Simulation summary

[DFT (r2SCAN)] V5SbO15 [P4/n]: electronic permittivity = 5.98